La7IrI12 [R-3, rhombohedral], 193Ir Mössbauer spectrum
functional: r2SCAN+rVV10
isomer shift (IS) at the Ir site relative to Ir metal: 3.62 mm/s

Nb3Rh [Fm-3m, cubic]
functional: r2SCAN
imaginary part of the interband dielectric function at 0.5 eV: 61
imaginary part of the interband dielectric function at 0.75 eV: 62
imaginary part of the interband dielectric function at 1 eV: 88
imaginary part of the interband dielectric function at 1.25 eV: 69
imaginary part of the interband dielectric function at 1.5 eV: 82
imaginary part of the interband dielectric function at 2 eV: 46

chromium phosphorus tetrasulfide (CrPS4) [C2/m, monoclinic]
functional: r2SCAN+rVV10
number of 3d electrons per chromium atom in filled states: 4.7
occupied Cr 3d band center relative to the valence band maximum: -2.19 eV
number of 3p electrons per phosphorus atom in filled states: 2.8
number of 3p electrons per sulfur atom in filled states: 4.5
occupied S 3p band center relative to the valence band maximum: -3.04 eV

Nb6O [C2/m]
functional: r2SCAN
imaginary part of the interband dielectric function at 0.5 eV: 71
imaginary part of the interband dielectric function at 0.75 eV: 58
imaginary part of the interband dielectric function at 1 eV: 51
imaginary part of the interband dielectric function at 1.25 eV: 45
imaginary part of the interband dielectric function at 1.5 eV: 38
imaginary part of the interband dielectric function at 2 eV: 27

CaYZnIn [P4mm, tetragonal]
functional: r2SCAN
volume dependence of the magnetic moment, ∂ln m/∂ln V: -0.05
K: 48.1 GPa

K2AgMnBr5 [Cmc21, orthorhombic]
functional: r2SCAN+U+rVV10
atomic volume: 29.0 Å3/atom

Ba7Rh3 [P63mc, hexagonal]
functional: r2SCAN
computed E_gap: 0.00 eV

Er2MgGe2 [P4/mbm, tetragonal]
functional: r2SCAN
size of the Ge NMR quadrupolar coupling C_Q: 46.4 MHz
highest pure quadrupole resonance frequency of germanium: 7.34 MHz

Mg4Ag3Zn2 [C2/m]
functional: r2SCAN
average Bader charge of Mg: 1.54 e
average Bader charge of Ag: -1.31 e
average Bader charge of Zn: -1.12 e

Sc4NiBi2 [I4/mcm, tetragonal]
functional: r2SCAN
d_NN(Sc–Ni): 2.70 Å
d_NN(Sc–Bi): 3.04 Å

CmP5 [P21/m, monoclinic]
functional: r2SCAN
computed E_g (direct): 0.35 eV

Cu2IrO5 [C2/c, monoclinic]
functional: r2SCAN
Cu 3d partial density of states at the Fermi level per eV per Cu atom: 0.47
Ir 5d partial density of states at the Fermi level per eV per Ir atom: 0.78
O 2p partial density of states at the Fermi level per eV per O atom: 0.29

Li2PdTeO6 [R3]
functional: HSE06
computed E_g (direct): 3.69 eV
computed band gap including spin-orbit coupling: 3.66 eV
computed direct band gap with SOC: 3.66 eV

Zr10CoSb5 [I422, tetragonal]
functional: r2SCAN
bulk modulus: 119 GPa

MgFeIr2 [P4/mmm, tetragonal]
functional: r2SCAN
d_NN(Fe–Ir): 2.58 Å
d_NN(Mg–Ir): 2.69 Å

DyMoC2 [Pnma, orthorhombic]
functional: r2SCAN
Dy 5d partial density of states at the Fermi level per eV per Dy atom: 0.29
Mo 4d partial density of states at the Fermi level per eV per Mo atom: 0.61
C 2p partial density of states at the Fermi level per eV per C atom: 0.20

RbBaTaS4 [P21/m, monoclinic]
functional: r2SCAN+rVV10
principal EFG component V_zz at the Rb site: 1.08 ×10²¹ V/m²
EFG asymmetry parameter η at the Rb site: 0.53
size of the Rb NMR quadrupolar coupling C_Q: 3.49 MHz
highest pure quadrupole resonance frequency of rubidium: 1.82 MHz
principal EFG component V_zz at the Ba site: -5.65 ×10²¹ V/m²
EFG asymmetry parameter η at the Ba site: 0.93

In2SiO5 [Pnnm, orthorhombic]
functional: r2SCAN
hole effective mass along [010]: 4.0 m0
hole effective mass along [001]: 4.1 m0
hole eff. mass (a direction): 5.3 m0

NaTlAc2Te4 [P2/m, monoclinic]
functional: r2SCAN+rVV10
average Bader charge of Na: 0.87 e
average Bader charge of Tl: 0.46 e
average Bader charge of Ac: 1.91 e
average Bader charge of Te: -1.28 e

Ba5BiSbO2 [P4/mmm, tetragonal]
functional: r2SCAN+rVV10
average Bader charge of Ba: 1.34 e
average Bader charge of Bi: -1.81 e
average Bader charge of Sb: -1.92 e
average Bader charge of O: -1.48 e

lead(II) zirconate (PbZrO3) [R-3c, rhombohedral]
functional: r2SCAN shifted to the HSE06 gap
E_onset (direct absorption, α = 1/μm): 3.79 eV
computed optical absorption onset relative to E_g: 0.01 eV
E_onset (direct absorption, α = 10/μm): 4.24 eV
direct optical absorption coefficient α at λ = 589 nm: 0.00 per μm
ideal PCE at 0.5 μm absorber thickness (direct transitions only): 0.3 %

Pd6AgBi2 [C2/m, monoclinic]
functional: r2SCAN
reflectance (λ = 450 nm): 51 %
reflectance (λ = 550 nm): 55 %
reflectance (λ = 633 nm): 58 %
reflectance (λ = 650 nm): 58 %

Cu4AgBi [F-43m, cubic]
functional: r2SCAN
shear modulus G: 38.9 GPa
Young's modulus E: 105 GPa
lateral contraction ratio ν: 0.35
density: 10.5 g/cm^3
K: 113 GPa
universal anisotropy: 0.07

Na3Tl3PdBr8 [C2/m, monoclinic]
functional: r2SCAN+rVV10
d_NN(Pd–Br): 2.46 Å
d_NN(Na–Br): 2.89 Å
d_NN(Tl–Br): 3.24 Å